DFT results

low-density a-InGaZnO4 model with ρ = 5.53 g·cm⁻³, In atom (bonded to 6 O; 2.90 Å from the defect) at an O vacancy holding two H (charge +2; as one H on metal and a hydroxyl; the missing O was bonded to 2 In, 1 Ga and 1 Zn; nearest metals Ga at 1.7 Å, Zn at 2.0 Å, In at 2.6 Å, In at 2.9 Å and Ga at 3.1 Å) | LAK on r²SCAN geometries (remark: such values missed their lab check, which had only other elements; a learned potential made the glass) | quadrupole coupling C_Q of ¹¹⁵In: -198 MHz
amorphous oxide with a metal composition of In:Ga:Zn = 2:1:1, In atom (bonded to 5 O; to 6 O without the defect; 2.62 Å from the defect) at an O vacancy (charge +2; the missing O was bonded to 3 In and 1 Zn; nearest metals In at 2.4 Å, Zn at 2.5 Å, In at 2.6 Å, In at 2.6 Å and In at 3.4 Å) | HSE06 on r²SCAN geometries (remark: such values missed their lab check, which had only other elements; a learned potential made the glass) | quadrupole coupling C_Q of ¹¹⁵In: 270 MHz
amorphous In-Ga-Zn oxide (In:Ga:Zn = 10:1:1), In atom (bonded to 6 O; 3.66 Å from the defect) (the higher in coupling of 2 such) at an O vacancy holding two H (charge 0; as two H on metals; the missing O was bonded to 4 In; nearest metals In at 2.1 Å, In at 2.2 Å, In at 2.3 Å, In at 2.3 Å and In at 3.4 Å) | LAK on r²SCAN geometries (remark: such values missed their lab check, which had only other elements; a learned potential made the glass) | quadrupole coupling C_Q of ¹¹⁵In: 196 MHz
amorphous oxide with a metal composition of In:Ga:Zn = 5:1:3, In atom (bonded to 5 O; to 6 O without the defect; 2.63 Å from the defect) at an O vacancy (charge +2; the missing O was bonded to 3 In; nearest metals In at 2.3 Å, In at 2.6 Å, In at 2.6 Å, Zn at 2.9 Å and In at 2.9 Å) | DFT-r2SCAN (remark: such values missed their lab check, which had only other elements; a learned potential made the glass) | quadrupole coupling C_Q of ¹¹⁵In: 80 MHz | field-gradient asymmetry η: 0.51
amorphous In-Ga-Zn oxide (In:Ga:Zn = 2:2:1), In atom (bonded to 6 O; 3.38 Å from the defect) at interstitial H (charge -1; as a hydroxyl; nearest metals Ga at 2.3 Å, In at 2.6 Å, In at 2.7 Å, Ga at 2.7 Å and In at 2.9 Å) | HSE06 on r²SCAN geometries (remark: such values missed their lab check, which had only other elements; a learned potential made the glass; the structure isn't a minimum in HSE06; metals trap two of the electrons, and in HSE06 such forms are almost never as stable as charge +1) | quadrupole coupling C_Q of ¹¹⁵In: 155 MHz
indium gallium oxide (amorphous, 3 In per 1 Ga), In atom (neighbours O at 2.03, 2.08, 2.11, 2.12 and 2.31 Å; nearest metal In at 3.19 Å; 2.42 Å from the defect) at an O vacancy (charge +2; the missing O was bonded to 4 In; nearest metals In at 2.4 Å, In at 2.5 Å, In at 2.6 Å, In at 3.1 Å and In at 3.2 Å) | HSE06 on r²SCAN geometries (remark: such values missed their lab check, which had only other elements; a learned potential made the glass; includes a lasting rearrangement of the glass) | quadrupole coupling C_Q of ¹¹⁵In: 243 MHz | field-gradient asymmetry η: 0.10
amorphous In-Ga-Zn oxide (In:Ga:Zn = 3:1:1), In atom (bonded to 5 O at 2.06 to 2.34 Å), defect-free, quenched sample 4 | HSE06 on r²SCAN geometries (remark: such values missed their lab check, which had only other elements; a learned potential made the glass) | quadrupole coupling C_Q of ¹¹⁵In: 210 MHz
amorphous oxide with a metal composition of In:Ga:Zn = 4:1:1, In atom (bonded to 6 O; to 5 O without the defect; 3.14 Å from the defect) at interstitial H (charge -1; as a hydroxyl; nearest metals Ga at 2.5 Å, In at 2.6 Å, In at 2.7 Å, Ga at 2.8 Å and In at 3.1 Å) | DFT-r2SCAN (remark: such values missed their lab check, which had only other elements; a learned potential made the glass; metals trap two of the electrons, and in HSE06 such forms are almost never as stable as charge +1; includes a lasting rearrangement of the glass; the sign means little, as η is near 1) | quadrupole coupling C_Q of ¹¹⁵In: -168 MHz | field-gradient asymmetry η: 0.99
amorphous In2O3 (a-In2O3), In atom (bonded to 5 O; to 6 O without the defect; 2.66 Å from the defect) at an O vacancy (charge +2; the missing O was bonded to 4 In; nearest metals In at 2.2 Å, In at 2.3 Å, In at 2.3 Å, In at 2.7 Å and In at 3.6 Å) | HSE06 on r²SCAN geometries (remark: such values missed their lab check, which had only other elements; a learned potential made the glass; includes a lasting rearrangement of the glass) | quadrupole coupling C_Q of ¹¹⁵In: 368 MHz